We ran DFT-LDA on ordered Mg0.5Cd0.5O (No. 160) (external pressure of 4 GPa) and found that its atomic volume is 13.0 A^3/atom.
We ran MACE-MPA-0 (machine-learned potential) on Ba2Fe2Rh2BiAs3 (No. 5) (remark: doubtful: it relaxed to a cell whose proportions differ from the given one's by over 8%) and found that its atomic volume is 22.5 A^3/atom.